First-principles data

* H interstitial at the asymmetric Σ75 (3 -4 0)/(2 -11 10) grain boundary in bcc Mo (52.2°), position 148 in the MLIP stability order of 210 sites (most stable = 1), coverage of 0.67 solute atoms per nm²: r²SCAN d_min(H-Mo) 1.82 angstrom, H solute Bader net charge -0.55 e, Voronoi volume of the H solute 9.2 Å3